First-principles data

single N-for-O substitution in amorphous-phase In₂O₃, in place of an O atom that was bonded to four In atoms at 2.17, 2.18, 2.29 and 2.37 Å by HISS (remark: a learned potential made the glass; not checked against measurements, and a related check on crystals missed; one site in one model) -> O-vacancy filling reaction energy vs. ½N₂ (q_empty = +2, q_filled = -1, E_F at CBM, favorable below zero) 2.41 eV
α-cristobalite SiO2(101) with 4.9 single silanols per nm², etch step (*O)3Sn(OH) + HF(g) + H2O(g) → (*O)3SnF + H2O(g) + H2O(g) (HF replacing OH, with H2O as the proton's relay; Sn in place of the reacting Si atom), 1.63 nm² cell by r²SCAN+rVV10 -> change in supercell dipole along the outward surface normal, from the pre-reaction surface to the post-reaction surface free of gaseous products -0.02 e Å
InGaZnO₄ (amorphous), O atom (bonded to 2 In, 1 Ga and 1 Zn; to 1 In, 1 Ga and 1 Zn without the defect; 3.60 Å from the defect) at an O vacancy holding one H (charge +1; as H on metal; the missing O was bonded to 1 In, 1 Ga and 2 Zn; nearest metals Ga at 2.0 Å, Zn at 2.2 Å, Zn at 2.4 Å, In at 3.0 Å and Ga at 3.1 Å) by r2SCAN (remark: not checked against measurements; a learned potential made the glass; without the cell's charged background, about 0.2 eV higher per unit of positive charge; with the core hole its sign may differ) -> ΔE_B(O 1s, initial state) with respect to the pristine-film O average -0.24 eV, initial-state chemical shift of the O 1s XPS binding energy from the same atom's defect-free value 0.49 eV
α-Al2O3 [R-3c], Be on Al's site, charge -1, Be relaxed off the site, no free-carrier scattering, averaged over directions by PBEsol (partly with r²SCAN force constants) + T-matrix and Boltzmann transport (remark: the same calculation in r2SCAN missed its lab check on dopants that give free carriers; the defect's scattering is probably a little low) -> number density of defects degrading the 300 K lattice thermal conductivity by 10% 6.8e+19 cm^-3
reaction Ru(C6H6)(chd)* → Ru(C6H6)* + chd* on Ru(0001) precovered with 7.5 NH per nm², 1.59 nm² cell, chd: 1,3-cyclohexadiene by RPBE//rev-vdW-DF2 (remark: DFT didn't follow the whole path) -> transition-state energy referenced to the vapour-phase reactant 3.11 eV
2H-MoSe₂ (P63/mmc) containing 2.0×10²¹ cm⁻³ substitutional As_Se defects (6.25% of Se sites), bulk layered material, ordered neutral dopants, lattice constants fixed at pristine r2SCAN+rVV10 values, SOC neglected by LAK on r²SCAN+rVV10 geometries (remark: the same calculation in HSE06 missed its lab check) -> optical m* (undoped host, RBA, same hole density p) 1.05 m_e, unscreened Drude plasma frequency of the pure host with equivalent rigid-band hole doping 1.63 eV
B1 Ir1 Li1 [Fddd, no. 70], crystal structure from r²SCAN, cell edges a, b, c in order of increasing length by LAK -> Fermi velocity averaged over the Fermi surface 5.41 ×10⁵ m/s
gaseous PCl2(OiPr), name: dichloro(isopropoxy)phosphine by ωB97X-D3(BJ) -> Hirshfeld charge q(P) 0.27 e, Hirshfeld (stockholder) charge of each Cl atom -0.12 e, sum of Hirshfeld atomic charges over the isopropoxido ligand -0.04 e
O8 Ta3 [Pmma, no. 51] by r²SCAN+rVV10//rev-vdW-DF2 (remark: not checked against measurements; open d shells are described poorly without a U) -> Δ_fH at T = 298 K, harmonic, referenced to Ta(s) + O₂(g) at p(O₂) = 1 bar -2.878 eV per atom
N_O defect in a-In-Ga-Zn-O with a cation ratio of In:Ga:Zn = 5:1:6, charge -1, as a nitride ion, with N bonded to Zn at 1.90 Å, Ga at 1.90 Å, Zn at 2.13 Å, In at 2.25 Å by r2SCAN (remark: a learned potential made the glass) -> highest harmonic frequency from a partial Hessian of the defect atoms only 647 cm⁻¹, Bader effective charge of that N -1.52 e
SiF₃I* → SiF₂I* + F* step on the Si-terminated RhSi(011) slab (MnP prototype, axes b < a < c) by rev-vdW-DF2 (remark: not checked against measurements) -> reaction energy for separately adsorbed reactants and products -1.28 eV
gas-phase dissociation NiH(acac) → Ni(acac) + H, acac: acetylacetonato by r²SCAN-D4//ωB97X-D3(BJ) (remark: not checked against measurements) -> D_0 2.53 eV
the aqueous oxidation of the Si-Ge bond of SiH(SiH3)2-GeH3 (a cluster model of SiGe) by peracetic acid, 3 further explicit waters, etchant at 1 mol/L, one-step oxidation by LC-ωPBE-D3(BJ)/SMD//B3LYP-D4 (remark: this method missed its lab check; ωB97M-V's barriers for Ge and SiGe are far above those from measured etch rates) -> activation free energy at 25 °C (largest rise from the reactants or any earlier minimum) 145.7 kJ/mol, log₁₀(k_TST/s⁻¹) per bond (25 °C, [etchant] = 1 M) -12.7
gaseous SbH(NH2), name: amidohydridoantimony by ωB97M-V//ωB97X-D3(BJ) (remark: not checked against measurements) -> adiabatic electron affinity E_ea 1.04 eV
Mn at the Mo/TiN coincidence phase boundary, (110) plane of Mo against the Ti-terminated (111) plane of TiN, 1 solute per 0.98 nm², 14:13 surface unit cell match, twist angle 0.8°, TiN strain 0.2% and -2.7% by r2SCAN (remark: this method missed its lab check; an idealized interface, with no sites tried inside the TiN) -> Rice-Wang embrittlement energy per solute atom, signed negative for embrittlers and positive for cohesion enhancers, solute ending up on the TiN fracture surface 0.23 eV, ΔW_sep (solute on the TiN fracture surface) 0.04 J m-2
the reaction 2 NiCp2(g) + 3/2 SiH3Cl(g) → Ni2Si(s) + 4 CpH(g) + 1/2 SiHCl3(g) by CCSD(T) with measured sublimation enthalpies and rev-vdW-DF2's formation energy of the solid -> change in enthalpy on reaction, ΔH, at 298 K -2.24 eV
glassy SiO_x at x = 1.5 (Si₄₄O₆₆ structural model), reaction Si-Si + NH3 → Si-NH2 + H-Si of one molecule with one Si-Si bond, at one 2.36 Å bond picked for a low product, with the attacked Si bonded to 2 O and 2 Si, and the leaving Si to 2 O and 2 Si at angles of 97°, 115° and 117° to the bond by PBE0-D3(BJ) on r²SCAN+rVV10 geometries (remark: not checked against measurements; the glass is a bond-switching model) -> E(pre-reaction complex) − E(empty glass) − E(free molecule) -0.68 eV
product complex of the gas-phase silylation MoO2(acac)2 + SiH4 → MoO2(SiH3)(acac) + Hacac, singlet; Hacac: acetylacetone (enol), acac: acetylacetonate by ωB97X-D3(BJ) -> ΔS(298 K, 1 bar) relative to separated reactants -130.5 J/(mol K), Hirshfeld charge of the first reactant fragment -0.02 e
clean TiN(100), reaction [C4H10O3P]* + Ru(PhEt)(Et-chd) → [C4H10O3P]Ru(PhEt)* + Et-chd (Ru(PhEt)(Et-chd) = (1-ethyl-1,4-cyclohexadiene)(ethylbenzene)ruthenium) at a full inhibitor layer of butylphosphonic acid (bound by BuPO3H2 → PC4H10O3* + ½ H2; 5.6 per nm²), 10 Pa gas pressure, 1.78 nm² cell by transition-state theory on optB88-vdW//r²SCAN+rVV10 (remark: not checked against measurements; from a constrained structure, not a true saddle; with estimated vibrations) -> decadic logarithm of the reaction probability per incident molecule at 250 °C -85.4
PH₂⁻ + CF₃⁺ ion-pair channel of gas-phase PH₂(CF₃) under electron impact by CCSD(T)//ωB97X-D3(BJ) (remark: not checked against measurements) -> thermochemical threshold E_th(0 K) 10.89 eV
wurtzite ZnO doped with 33.3% Mg on the cation sites, (0001) growth plane, 0% biaxial strain, disorder represented by a single quasi-random Zn₃₂Mg₁₆O₄₈ supercell by PBEsol (remark: the same calculation in r2SCAN+rVV10 missed its lab check) -> ε∞ (E ⊥ c) 4.10, optical dielectric constant along the c-axis 4.19
ZnEt2 adsorbed on amorphous HfO2 with 6.7 OH per nm², undissociated, 0.84 molecules/nm² by r²SCAN+rVV10 (remark: one small patch, and a learned potential made the glass) -> deformation energy of the substrate 0.23 eV, deformation energy of the adsorbate 0.16 eV, interaction energy of adsorbate and substrate frozen in their adsorbed geometries -1.46 eV, nonlocal dispersion contribution to the adsorption energy -0.56 eV
SiH2(NEt2)2 adsorbed on Si(110), with one H on each top Si atom, undissociated, 0.60 molecules/nm² by r²SCAN+rVV10 (remark: not checked against measurements) -> E_ads (negative for stable adsorption) -0.56 eV
gas-phase reaction Al(CH3CH(CH3)O)Cl2 → Al(CH3)Cl2 + CH3CHO by r²SCAN+rVV10//PBE0-D3(BJ) (remark: the same calculation in ωB97M-V missed its lab check on main-group barriers; the saddle lies below the separated products) -> transition-state enthalpy relative to reactants at 298 K, one step 121.4 kJ/mol
gaseous SiHFBrI, name: bromofluoroiodosilane by r²SCAN-D4//ωB97X-D3(BJ) (remark: not checked against measurements) -> adiabatic electron affinity E_ea 1.13 eV, vertical electron detachment energy of the anion 2.66 eV
Ni substituting for Si at the coincidence interface of Pnma NiSi(010) with two sheets of graphene, one antisite atom per 1.13 nm², matched at 4:21 surface cells, rotated by 12.6°, graphene strained by 2.4% and 1% by rev-vdW-DF2 (remark: not checked against measurements; an idealized interface, with no sites tried inside the graphene) -> min E_seg vs. substitutional solute in bulk NiSi (E_seg < 0: segregation favored) -1.27 eV
bare W(110) versus amorphous Si₃N₄ with 4.3 NH₂ and 4.3 NH per nm², initial uptake of tetrakis(ethylmethylamido)hafnium after the inhibitor 3-hexyne (100 Pa; a full layer wherever it stays), 10 Pa precursor partial pressure by transition-state theory on r²SCAN+rVV10 (no better than guessing on published processes) (remark: this method missed its lab check on sticking probabilities; first steps on ideal surfaces, not a film's selectivity; one patch of a glass that a learned potential made; the slab has a lower form; this approach missed its lab check on selectivity; uptake on W(110) is rough) -> log10(R_W(110)/R_Si₃N₄) for uptake at 150 °C -24.1, log10(R_W(110)/R_Si₃N₄) for uptake at 250 °C -20.2, log10(R_W(110)/R_Si₃N₄) for uptake at 350 °C -17.3
cubic gallium monoarsenide, strontium on the gallium site, charge state -1, Sr relaxed off-center by r²SCAN + T-matrix (remark: not checked against measurements; the defect's scattering is probably a little low; a weak resonance can come from the cell's size; rough, as an atom is too loosely held to be harmonic) -> frequency of resonant phonon scattering 1.0 THz
hydrogen-occupied oxygen vacancy (one H) in a-In-Ga-Zn-O, metal atomic ratio In:Ga:Zn = 1:1:4, site mean, E_F set to the CBM, μ values = ½E(O₂) and ½E(H₂) by DD-PBE0 (remark: a learned potential made the glass; not checked against measurements; some of its traps are shallow in r2SCAN, and may ionise in a larger cell) -> energy of formation for charge state -1 4.21 eV
gaseous tris(dimethylamino)(methyl)silane (SiMe(NMe2)3), C atom (bonded to 3 H and Si), isolated, in vacuum by PBEsol ΔSCF on r²SCAN+rVV10 geometries -> carbon 1s ionisation energy referred to the vacuum level and calibrated against one measured line 289.56 eV, XPS chemical shift of C 1s vs. C bonded to 4 H in CH₄(g) -1.28 eV
Ge [Fd-3m], perfect 60° dislocation, Burgers vector 1/2⟨110⟩, line along ⟨110⟩, glide plane (111), core structure: glide set, with a 5/7 ring and its core atoms paired along the line, dipole array with cores 20 Å apart by r2SCAN (remark: not checked against measurements; the cell has little or no gap, so it may not be converged; depends a little on where the elastic correction puts the line) -> dislocation core energy per unit length (core radius r_c = b) 0.198 eV/Å
clean Co(0001), reaction Mo(MeCp)(CO)2(NO) → Mo(MeCp)(CO)(NO)* + CO* (Mo(MeCp)(CO)2(NO) = dicarbonyl(methylcyclopentadienyl)(nitrosyl)molybdenum), 0.84 nm² periodic slab model by optB88-vdW//r²SCAN+rVV10 (remark: r2SCAN+rVV10 missed its lab check on barriers; a higher saddle may lie on the way) -> transition-state energy relative to the adsorbed state 0.34 eV, TS energy relative to separated reactants -2.63 eV